Computed values

Calculations on magnesium at the scandium position (3-fold site) in orthorhombic Sc$_{3}$P (Pnma) (1 out of 24) with r²SCAN+D3(BJ)-ATM yield an energy of substitution of 0.7 eV.
With PET-OMAD-S (machine-learned potential), we obtain for trigonal RuRh$_{4}$Pt$_{7}$ (P$\bar{3}$m1) an incompressibility of 274 GPa.
With PBEsol, we obtain for rhombohedral V$_{3}$Cr$_{4}$(11$\bar{2}$0) (R3m) (film 8.1 angstroms in thickness) an average DOS within approximately ±0.2 eV of the Fermi level of 0.992 states/eV per atom.
With HSE12s, we obtain for tetragonal WFe$_{5}$Al$_{4}$ (P4/mmm) an average DOS within approximately ±0.2 eV of the Fermi level of 0.262 states/eV per atom, a spin polarisation in the vicinity of the Fermi level of -5.18 % and a largest on-site spin moment of 3.200 μB.
With r²SCAN+rVV10, we obtain for a neutral Te vacancy (site 1 of 3) in Mo2V2S5Te3 (P3m1) (36-atom cell) an average outward breathing displacement of the defect's nearest neighbours of -0.084 Å and a largest displacement magnitude among host-lattice atoms of 0.097 Å.
With SG4, we obtain for Zr substituting for Y in YB4 (P4/mbm) (1 in 8) an energy of substitution of 0.9 eV.
Calculations on hexagonal U$_{3}$FePt$_{2}$Ga$_{3}$ (P$\bar{6}$) with PBEsol (remark: doubtful) yield an average DOS within approximately ±0.4 eV of the Fermi level of 1.572 states/eV per atom, a spin polarisation in the vicinity of the Fermi level of 54.90 %, a largest on-site spin moment of 1.392 μB and a formation energy referenced to the P$\bar{6}$2m phases of UPtGa and UFeGa of -22.49 meV/atom.
With HSE06, we obtain for SrCuSi2 (P21/m) a calculated band gap of 0.0 eV.
Calculations on a neutral As vacancy (site 1 of 3) in Al6PAs5 (P-4m2) (48-atom cell) with PBEsol+D3 yield a largest on-site spin moment of 0.175 μB.
Calculations on a (100)-oriented slab of BaCoNiP$_{2}$ (approximately 8 Å thick, with Ca on the outermost Ba sites) with r²SCAN yield a work function φ of 4.2 eV.
Calculations on molybdenum at the titanium position in tetragonal Mg$_{2}$TiO$_{4}$ (1 out of 4) with M06-2X yield a calculated energy of the lowest unoccupied state relative to the highest occupied state of 5.657 eV, a net magnetic moment of the simulation cell (spin only) of 2 μB and a largest on-site spin moment of 1.734 μB.
Calculations on tetragonal TiAgAl$_{2}$(100) (I$\bar{4}$m2) (film 5.8 angstroms in thickness) with r²SCAN yield a work function φ of 4.1 eV.
Calculations on orthorhombic YScIr (Pnma) with HISS yield an average DOS within approximately ±0.4 eV of the Fermi level of 0.573 states/eV per atom.
Calculations on rhombohedral CsCrTe$_{2}$ (R$\bar{3}$m) with SevenNet-0 (machine-learned potential) yield a formation energy of -0.6 eV atom⁻¹.
Calculations on orthorhombic Pd$_{2}$SnP(001) (Pnma) (film 13.6 angstroms in thickness) with r²SCAN yield an E$_{surf}$ of 1.3 J/m^2.
Calculations on the (110) surface of RuCoGa2 (Fm-3m) (8.3 Å film) with PBEsol yield an E$_{surf}$ of 2.0 J/m^2.